Calculated properties

Crystal & Symmetry & System & Theory & Remark & Result \\
\hline
In_P near the interface of pseudomorphic In$_{0.5}$Ga$_{0.5}$As on InP(001) & - & 8.1 Å deep in InP, measured from interface 1, 4-fold coordinated by In & hybrid DFT (HSE06) & one site in one model; one charge is only metastable; this method missed its lab check & transition level above valence band of In0.5Ga0.5As (-1/-2) 0.88 eV; transition level below conduction band of In0.5Ga0.5As (-1/-2) -0.36 eV; transition level above valence band of InP (-1/-2) 1.34 eV; transition level below conduction band of InP (-1/-2) -0.02 eV \\
tetragonal hafnia & - & Ba-for-Hf substitution, each chemical potential set to the energy per atom of the pure element & r2SCAN with HSE06 band edges & not checked against measurements & formation energy with Fermi level in mid gap 5.10 eV; most stable charge with Fermi level in mid gap -2 e \\
amorphous gallium-zinc oxide (1:2 Ga:Zn) & - & H atom (of a hydroxyl; nearest O at 0.993 and 1.67 Å; its O has Ga at 1.88 Å (which has 4 O), Zn at 1.96 Å (4 O)) at interstitial H (charge +1; as a hydroxyl; nearest metals Zn at 2.4 Å, Ga at 2.4 Å, Zn at 2.5 Å, Zn at 2.7 Å and Ga at 2.9 Å) & LAK on r2SCAN geometries & such values missed their lab check, which had only other elements; a learned potential made the glass & quadrupole coupling C_Q of ²H 0.205 MHz; field-gradient asymmetry η 0.12 \\
dimerized Si(100) (2×1) with a monolayer of Cl, one on each dimer atom & - & Si atom (in F2Si; bonded to 2 F, and to Cl and Si of the surface) of reacted SiF2 (turned into ClF2Si (with Cl from the slab, on Si)), areal coverage of 0.85 per square nanometer & r2SCAN on r2SCAN+rVV10 geometries & other products may be lower & Bader charge of Si (ground state) 2.21 e; Bader charge of Si (with the core hole, counting its charge) 1.93 e; adsorbate's gain of Bader electrons with the core hole (which overstates the charge transfer) 1.06 \\
alpha-quartz silicon dioxide & No. 154 & complex formed by a Sn-for-Si substitution and a native O interstitial, global-minimum configuration found for each charge state & hybrid DFT (HSE06) & not checked against measurements & change in formation energy at a hydrostatic volume change of -1.5% (charge 0) 81 meV; change in formation energy at a hydrostatic volume change of +1.5% (charge 0) -72 meV; change in formation energy at -2% biaxial strain in the (001) plane (charge 0) 152 meV; change in formation energy at +2% biaxial strain in the (001) plane (charge 0) -133 meV; change in formation energy at -1% strain under uniaxial stress along [100] in the most favourable orientation (charge 0) 14 meV; change in formation energy at +1% strain under uniaxial stress along [100] in the most favourable orientation (charge 0) -48 meV \\
bare Ru(10-10) & - & etch step SF6(g) → 2 F (each on 2 Ru) + SF4 (on 1 Ru), where the SF4 is held only through its F, with no bond from its S to the surface (SF6 breaking its S-F bond), 0.92 nm² cell & r2SCAN+rVV10 & its electronic state is in doubt; r2SCAN+rVV10's magnetism here may be an artefact & zero-point correction to the activation barrier (from the adsorbed state) -0.10 eV; zero-point correction to the adsorption energy before reaction 0 eV \\
4H-silicon carbide & - & complex formed by a B-for-C substitution and a Be-for-Si substitution, global-minimum configuration found for each charge state & hybrid DFT (HSE06) & not checked against measurements & change in formation energy at a hydrostatic volume change of -1.5% (charge -1, Fermi level at the valence band top) 88 meV; change in formation energy at a hydrostatic volume change of +1.5% (charge -1, Fermi level at the valence band top) -93 meV; change in formation energy at -2% biaxial strain in the (001) plane (charge -1, Fermi level at the valence band top) 17 meV; change in formation energy at +2% biaxial strain in the (001) plane (charge -1, Fermi level at the valence band top) -302 meV; change in formation energy at -1% strain under uniaxial stress along [100] in the most favourable orientation (charge -1, Fermi level at the valence band top) -73 meV; change in formation energy at +1% strain under uniaxial stress along [100] in the most favourable orientation (charge -1, Fermi level at the valence band top) -114 meV \\
O interstitial in 5:1:6 (In:Ga:Zn) amorphous In-Ga-Zn oxide & - & site stable as a peroxide at charge 0, O coordinated by Zn (1.97 Å) and Zn (1.99 Å), its partner O by In (2.15 Å) and In (2.24 Å) & DFT (r2SCAN) & a learned potential made the glass; not checked against measurements, and a related check on crystals missed; a single hole may be bound too weakly; one site in one model; includes a lasting rearrangement of the glass; a lower form of another sort isn't counted & effective correlation energy U -0.84 eV \\
disilicon dinitride oxide & - & recoiling O atom, sinoite structure, c < b < a, PKA bonded to 2 Si, 200-atom supercell, 0 K, recoil along [-0.39 1 -0.21], 48° from the direction to a bonded neighbor, impact parameter 0.6 Å with the N atom 2.6 Å ahead, single trajectory, PKA energy 22.6 eV & r2SCAN molecular dynamics & - & kinetic energy of the struck atom (at 2.73 fs) 20.23 eV; kinetic energy of the struck atom (at 4.1 fs) 18.04 eV; kinetic energy of the struck atom (at 5.52 fs) 16.46 eV; kinetic energy of the struck atom (at 8.61 fs) 14.13 eV; kinetic energy of the struck atom (at 12.83 fs) 9.68 eV; kinetic energy of the struck atom (at 18.96 fs) 6.81 eV \\
interstitial N$_2$ in amorphous InGaZnO_x (In:Ga:Zn = 1:1:2) & - & averaged over sites lining the voids & HSE06 (relaxed in HSE06) & a learned potential made the glass; not checked against measurements; a lower hop is often missed; one hop doesn't show how mobile it is & lowest single-hop barrier (charge 0, N2 moves to another place) 1.96 eV \\
OH-terminated amorphous InGaZnO$_4$ (6.9 OH nm⁻²) & - & band of the bend of OH bonded to two Zn (the lower in wavenumber of 2 such; one mode per cell) at the reacting site after the step O-H* + O-SiH2(NEt2)* → (O)2SiH2* + HNEt2 (earlier: SiH2(NEt2)2 binds at O-H and loses NEt2 as HNEt2), A$_{cell}$ = 1.2 nm² & rev-vdW-DF2 & not checked against measurements; one small patch, and a learned potential made the glass; the product may have lower forms & infrared intensity (per cell, field normal to the surface) 0.0 km/mol \\
Hf$_{0.5}$Zr$_{0.5}$O$_2$:Eu (6.25 cat%) in the monoclinic P21/c phase with compensating V_O on 1.56% of sites & - & zero pressure, one Hf$_{15}$Zr$_{15}$Eu$_2$O$_{63}$ SQS & DFT (r2SCAN) & not checked against measurements & energy relative to the polar Pca21 phase -39.7 meV per formula unit \\
monolayer CuBiP$_2$S$_6$ with a CuInP$_2$S$_6$-type structure & - & undistorted form, lattice and atoms fully relaxed & DFT-LDA & not checked against measurements & energy relative to the polar form 197.89 meV per 10-atom cell \\
amorphous In-Zn oxide (In:Zn = 1:5) & - & Zn atom (bonded to 4 O; 3.45 Å from the defect) at an O vacancy (charge +2; the missing O was bonded to 4 Zn; nearest metals Zn at 2.2 Å, Zn at 2.2 Å, Zn at 2.3 Å, Zn at 2.6 Å and In at 2.9 Å) & LAK on r2SCAN geometries & such values missed their lab check; a learned potential made the glass & quadrupole coupling C_Q of ⁶⁷Zn 11.9 MHz \\
adsorbate-free Pt(111) & - & reaction OH* → O* + H* (ligand's decomposition on a metal; following H2O → OH* + H), lateral cell area of 1.07 nm² & RPBE//r2SCAN+rVV10 & not checked against measurements; its electronic state is in doubt & reaction energy 0.41 eV; reaction energy (to the product, at the best site found) 0.13 eV \\
SiH$_2$Cl* → SiHCl* + H* on the Sc/Si-terminated ScSi(010) surface (lattice constants c < a < b) & - & - & harmonic transition-state theory on RPBE//rev-vdW-DF2 & the barrier may be far too high, as the top wasn't joined to the reactant; no saddle, as the path falls straight to the products & log10 of the forward rate constant in s⁻¹ (200 °C) 6.3; log10 of the forward rate constant in s⁻¹ (300 °C) 7.4; log10 of the forward rate constant in s⁻¹ (400 °C) 8.1 \\
substitutional zinc (Zn_Al) near the interface in an amorphous Al$_2$O$_3$-on-In$_3$GaZn$_2$O$_8$ stack, both layers amorphous & - & distance to interface 1 = 0.3 Å, in a-Al$_2$O$_3$, O coordination number 4 & hybrid DFT (HSE06) & one site in one model & net spin moment (charge state +1) 0.00 μB; length of the Zn atom's shortest bond, to O (charge state +1) 1.843 Å; intrinsic atomic orbital (IAO) charge of the Zn atom (charge state +1) 1.56 e \\
a Ga vacancy near the interface of Al2O3 on As-terminated In0.5Ga0.5As(001) & - & 2.4 Å into the In0.5Ga0.5As from interface 1, the upper As-terminated (001) face of In0.5Ga0.5As against Al2O3, at a site bonded to 4 As & hybrid DFT (HSE06) & one site in one model; the defect moves or rebonds away from this site & net spin moment (charge state +1) 0.00 μB; shortest distance across the vacancy, As-As (charge state +1) 2.42 Å \\
gas-phase ion-pair formation e⁻ + SiPhCl2 → SiCl2⁻ + Ph⁺ + e⁻ & - & - & CCSD(T)//ωB97X-D3(BJ) & not checked against measurements & thermochemical threshold energy at 0 K 9.55 eV \\
initially bare InP(110), after adsorbing 16.3 Br per nm² & - & removal of one surface atom as InBr2(g), 1.47 nm² cell & HSE06//r2SCAN+rVV10 & not checked against measurements; a lower structure may exist; a rebuilt layer, which a real surface needn't reach; an upper bound & removal energy (at the easiest site found, with any ligands taken from the surface) 2.09 eV \\
bare AlN(10-10) & - & C atom (in C9H24HfN3; bonded to 3 H and N; C-N 1.47 Å) of reacted Hf(NEtMe)4 (split into C9H24HfN3 (on Al and N) and C3H8N (on Al)), coverage 0.59 per nm² & PBEsol ΔSCF on r2SCAN+rVV10 geometries & its lab check passed, but had no case like this; other products may be lower & core-level C 1s binding energy (from the vacuum level of the adsorbate-free surface, calibrated to one measured line) 290.22 eV \\
2H-MoSe2 (P63/mmc) with I on 6.25% of the Se sites (2.0×10²¹ cm⁻³) & - & bulk layered crystal, periodic array of neutral dopants, at the undoped r2SCAN+rVV10 lattice & r2SCAN on r2SCAN+rVV10 geometries & the same calculation in HSE06 missed its lab check & change from spin-orbit coupling in the optical effective mass (undoped host with as many electrons in rigid bands) 2 % \\
Ni2Si & Pnma & Ti migration by the vacancy mechanism, on Ni's site, paired with a vacancy of Ni, axes b < a < c & DFT (r2SCAN) & not checked against measurements & solute-vacancy binding energy (positive if they attract) 0.28 eV \\
β-Si$_3$N$_4$(0001) surface with 6.0 NH$_2$/nm² and 6.0 NH/nm² & - & reaction N-H* + Pt(MeCp)Me3 → N-Pt(MeCp)Me2* + CH4 (first ligand exchange), lateral cell size 1.50 nm² & transition-state theory on rev-vdW-DF2//r2SCAN+rVV10 & r2SCAN+rVV10 missed its lab check on barriers & log10 of the rate constant of crossing the barrier in s⁻¹ (from the adsorbed state, 100 °C) -13.3; log10 of the rate constant of crossing the barrier in s⁻¹ (from the adsorbed state, 200 °C) -7.8; log10 of the rate constant of crossing the barrier in s⁻¹ (from the adsorbed state, 300 °C) -4.3; log10 of the rate constant of crossing the barrier in s⁻¹ (from the adsorbed state, 400 °C) -1.8 \\
c-indium(III) oxide & - & complex formed by a N-for-O substitution and an O-site vacancy, total magnetization (μB): 1 for q = +2, 0 for q = +1, metastable minimum for q = +1 & hybrid DFT (HSE06) & one charge is never the lowest (negative U) & mass-weighted displacement ΔQ between the charge states (+2/+1) 3.33 amu^½ Å; largest displacement of an atom between the charge states (+2/+1) 0.36 Å \\
rutile SnO2 & P42/mnm & In on Sn's site next to In on Sn's site, charge 0, spin 1, about Cs symmetry, nucleus: Sn with 6 O at 2.01 to 2.18 Å, 3.96 Å from the atom with the most spin & hybrid DFT (HSE06) & the isotropic part lacks core polarization & isotropic ¹¹⁹Sn hyperfine coupling a 51.3 MHz; axial ¹¹⁹Sn hyperfine coupling b (A∥ = a + 2b) 2.17 MHz \\
the reaction Al(EtCp)(CH3)2* → Al(CH3)2* + (EtCp)* on Al/Co-terminated CoAl(110) & - & - & RPBE//rev-vdW-DF2 & an adsorbate's ring lies on the surface, and has nearly left its metal; may include the slab's own magnetism; only an estimate, as no saddle converged; the top lies below the separated reactants or products & activation barrier from the adsorbed reactant -0.11 eV \\
fluorinated monoclinic HfO$_2$($\bar{1}$11) surface at a F coverage of 18.3 nm⁻² & - & reaction Hf* + 4 F* + 4 Si(CH3)3(OCH3)(g) → Hf vacancy + Hf(OCH3)4(g) + 4 SiF(CH3)3(g) at a top Hf atom (originally bonded to 6 F; already out on the surface, 6.3 Å from its lattice site), restructured surface, 1.31 nm² supercell & RPBE//r2SCAN+rVV10 & r2SCAN+rVV10 missed its lab check on which materials etch; the surface has many rebuilt forms, and lower ones may exist; the surface is metastable, as it has a lower form & overall reaction energy per atom removed 0.55 eV \\
amorphous In-Ga-Zn-O (In:Ga:Zn = 2:3:1) & - & H atom (neighbours Ga at 1.61 Å (which has 3 O), In at 2.42 Å (5 O); nearest O at 2.61 and 2.77 Å) at an O vacancy holding one H (charge +1; as H on metal; the missing O was bonded to 2 In, 1 Ga and 1 Zn; nearest metals Ga at 2.1 Å, In at 2.2 Å, Zn at 2.3 Å, In at 2.9 Å and Ga at 3.5 Å) & DFT (r2SCAN) & such values missed their lab check, which had only other elements; a learned potential made the glass & quadrupole coupling C_Q of ²H 0.062 MHz; field-gradient asymmetry η 0.17 \\
dimolybdenum carbide & No. 60 & Cl trapped at a vacancy of C, Cl uptake from HCl with H$_2$ evolution, at a site bordered by 6 Mo, counting the cost of creating the vacancy by moving one C to its elemental phase & PBEsol on rescaled r2SCAN geometries & not checked against measurements & solution energy (without zero-point energy) 5.15 eV; solution energy (with zero-point energy from r2SCAN) 5.16 eV \\
diffusion of the pair of substitutional Co and a vacancy on Al sites in bulk CsCl-type IrAl & - & - & DFT (r2SCAN) & not checked against measurements; its electronic state is unsure & migration barrier 2.78 eV \\
clean (111) surface of aluminum & - & C atom (in C2H6Al; bonded to 3 H and Al; one of 2 alike) of the adsorbed product of the step AlMe3 → AlMe2* + Me*, areal coverage of 0.91 per square nanometer & RPBE ΔSCF on r2SCAN+rVV10 geometries & not checked against measurements; the product may have lower forms & core-level C 1s binding-energy shift (relative to C bonded to 3 H and Al in gaseous AlMe3, after adding the adsorbate-free surface's work function) -2.10 eV \\